Simulation summary

With rev-vdW-DF2, we obtain for the band of the Mo-O stretch of O bonded to Mo (one mode per cell) at the reacting site after the step MoO2Cl* → MoO2* + Cl* (earlier: MoO2Cl2 dissociates at its bond to Cl) on clean Ru(0001) surface (lateral cell size 1.0 nm²) (remark: the product may have lower forms) a mean length of the stretching bonds of 1.710 Å.
With r2SCAN with HSE06 band edges, we obtain for Mn on the Ce site in fluorite CeO2 (remark: this method missed its lab check on levels) a zero phonon line (electron capture at charge +1) of 1.97 eV.
With binary-encounter-Bethe (BEB) theory on G0W0 levels//ωB97X-D3(BJ), we obtain for gaseous AlCl2(NH2) (name: amidodichloroaluminium) (remark: this method missed its lab check) a peak total electron-impact ionization cross section of 12.0 Å².
With DFT-PBEsol, we obtain for a single W adatom at an A step (with a square microfacet) of Hf(0001) (remark: the adatom is metastable, as it's lower once it enters or rearranges the surface) a distance to the nearest Hf atom (at the step's foot) of 2.60 Å and a magnitude of its Hirshfeld spin moment (at the step's foot) of 0.00 μB.
With DFT-r2SCAN, we obtain for Al-site Cu (CuAl) in rhombohedral lanthanum aluminium oxide (R-3c, #167) (net spin moment: 0 μB for charge +2, 1 μB for charge +1) (remark: the spin is unsure; one charge would lose its carrier to a band; such values missed their lab check) a relaxation energy (charge +2, from the geometry of charge +1) of 0.53 eV, a Huang Rhys factor (charge +2, from the geometry of charge +1) of 11, an effective phonon energy (charge +2, along the +2/+1 configuration coordinate) of 32 meV, a relaxation energy (charge +1, from the geometry of charge +2) of 0.62 eV, a Huang Rhys factor (charge +1, from the geometry of charge +2) of 12 and an effective phonon energy (charge +1, along the +2/+1 configuration coordinate) of 37 meV.
Calculations on an ordered monolayer of the thiol C7H8S (R-SH → RS* + H*, R = benzyl, H* on a surface anion) on bare m-HfO₂(001) surface with BEEF-vdW on rev-vdW-DF2 geometries (remark: this kind of calculation missed its lab check; at one density or more, includes a rearrangement of the surface) yield a packing density with the lowest energy per molecule (out of 2.53 and 3.79) of 2.53 molecules/nm².
With r2SCAN+rVV10, we obtain for single V atom on freestanding 1H-MoTe₂ monolayer with an Te divacancy formed by removing the top and bottom Te atoms of one column (remark: not checked against measurements; leaving the opening costs more) a barrier to pass through the sheet from where it lands of 0.78 eV.
With HSE06 at r2SCAN's lattice, we obtain for the N-Ca pair (NO–CaY) in cubic yttrium sesquioxide (Ia-3, #206) (charge +3, C1 symmetry, local vibrational mode: the 3rd highest of 3, mostly of atoms other than the defect's N) (remark: its lab check passed, but had no case like this) a harmonic wavenumber of 717 cm-1.
With transition-state theory on RPBE with r2SCAN+rVV10's prefactor, we obtain for a lone Mn ad-atom directly on NiAl(110), with no layer in between (remark: the same calculation in r2SCAN+rVV10 missed its lab check on barriers) a rate per path of hopping in the second easiest direction (25 °C) of 42000 s⁻¹, a rate per path of hopping in the second easiest direction (100 °C) of 1.6e+06 s⁻¹, a rate per path of hopping in the second easiest direction (250 °C) of 9.6e+07 s⁻¹ and a rate per path of hopping in the second easiest direction (400 °C) of 9.4e+08 s⁻¹.
With r2SCAN+rVV10, we obtain for a nonpolar o-phase (Pbcn) ZrO₂ (100) film with 6 layers of metal ions and vacuum on both sides (orientation given for a 5.0 × 5.6 × 5.2 Å bulk cell, uncapped film at its equilibrium in-plane lattice constants, areas referred to the as-cut film) (remark: not checked against measurements; the Pbcn crystal isn't quite a minimum; the film left that phase as it relaxed, and what it became depends on the search) an effective coordination number in cation layer 1 (counted from the surface, mean of both faces) of 5.2, an effective coordination number in cation layer 2 (counted from the surface, mean of both faces) of 6.7 and an effective coordination number in cation layer 3 (counted from the surface, mean of both faces) of 6.7.
Calculations on a shorted metal-ferroelectric-metal structure of Pca2_1 ZrO₂(001) with N-terminated HfN(111) as top and bottom electrodes (8 cation planes thick, rock-salt HfN strained to fit the film, abrupt single-domain model, polarization counted from cubic fluorite, at the interface that the polarization points toward) with r2SCAN+rVV10 (remark: not checked against measurements; an electrode reconstructed; the film reconstructed here) yield an areal density of contacts from the film's Zr to the electrode's Hf of 30.0 per nm², a shortest length of contacts from the film's Zr to the electrode's Hf of 2.91 Å and a mean length of contacts from the film's Zr to the electrode's Hf of 3.61 Å.
With RPBE on rescaled rev-vdW-DF2 geometries, we obtain for atomic S on the FM Co(0001) surface (2.1 S atoms per nm², energetically preferred site) (remark: the same calculation in rev-vdW-DF2 missed its lab check on pure metals) an adsorption energy (S taken from gaseous H2S minus H2, negative if exothermic) of -1.56 eV.
With optB88-vdW//rev-vdW-DF2, we obtain for the net reaction MoF₅(g) + 5Al(CH₃)₃(g) = Mo(s) + 5Al(CH₃)₂F(g) + (5/2)C₂H₆(g) (remark: this method missed its lab check, putting depositions too far uphill) an electronic reaction energy of -7.97 eV, a reaction free energy with each gas at 1 bar (200 °C) of -8.26 eV, a reaction free energy with each gas at 1 bar (300 °C) of -8.36 eV and a reaction free energy with each gas at 1 bar (400 °C) of -8.45 eV.
Calculations on the reaction Sc* + TMEDA(g) → Sc(TMEDA)* (TMEDA = tetramethylethylenediamine) at a top Sc atom (originally bonded to 6 F) on ScF₃(100) surface at a six-coordinate site (lateral cell area of 1.62 nm²) with r2SCAN+rVV10 (remark: not checked against measurements) yield a reaction energy of the ligand's uptake of -2.63 eV.
With HSE06 on r2SCAN geometries, we obtain for a Ga atom (bonded to 4 O; 3.85 Å from the defect) at an O vacancy (charge +2; the missing O was bonded to 3 Ga; nearest metals Ga at 2.1 Å, Ga at 2.2 Å, Ga at 3.0 Å, Ga at 3.1 Å and Ga at 3.3 Å) in amorphous Ga2O3 (remark: such values missed their lab check; a learned potential made the glass) a quadrupole coupling C_Q of ⁷¹Ga of -22.1 MHz.
Calculations on an O atom (bonded to 3 In and 1 Zn; 3.59 Å from the defect) at an O vacancy (charge +2; the missing O was bonded to 3 In; nearest metals In at 2.0 Å, In at 2.5 Å, In at 3.4 Å, In at 3.5 Å and In at 3.7 Å) in amorphous ternary oxide containing indium and zinc in a mole ratio of 2 to 1 with DFT-r2SCAN (remark: such values missed their lab check; a learned potential made the glass) yield a quadrupole coupling C_Q of ¹⁷O of 2.21 MHz and a field-gradient asymmetry η of 0.77.